{"compound": "Hf4CN3", "space_group": "R-3m", "method": "r2SCAN, for the best-conducting or the mean polarisation", "remark": "above a zero of ε1 at 2.91 eV that is too damped to count", "lowest plasmon energy for the most conductive or the average polarisation [eV]": 19.32}
{"compound": "Rh2ZrSi", "space_group": "Pnma", "system": "(001) surface", "method": "r²SCAN", "workfunction [eV]": 4.20}
{"compound": "K5AuI4", "space_group": "I4/mmm", "system": "temperature: 600, bands: hse06, doping: 19", "method": "r2SCAN's bands fitted to HSE06's (with spin-orbit coupling)", "Eg used (HSE06+SOC, < 0 for band overlap) [eV]": 3.47}
{"compound": "CdZnSeS", "space_group": "R3m", "method": "r2SCAN+rVV10", "density [g/cm3]": 5.06, "formation energy with respect to competing phases [meV atom⁻¹]": 38, "E_coh [eV/atom]": 3.01}
{"compound": "SnSb3", "space_group": "R-3m", "method": "r2SCAN+rVV10", "width of the photon-energy interval showing hyperbolic behaviour [eV]": 0.00, "C* (CIE L*C*h)": 3, "CIELAB lightness": 90, "a* (redness/greenness)": -2, "CIELAB b*": -2, "smallest principal plasma frequency ħω_p [eV]": 3.59}
{"compound": "Ta2Cr3Al", "space_group": "R-3m", "method": "r²SCAN", "modulus of elasticity in shear [GPa]": 104, "Young's modulus [GPa]": 270}
{"compound": "V3Al2O", "space_group": "P4132", "method": "GGA-PBEsol", "ΔHf [eV/atom]": -0.83}
{"compound": "Sc4SeS4", "space_group": "C2/m", "system": "(201) surface", "method": "r²SCAN", "workfunction [eV]": 3.71}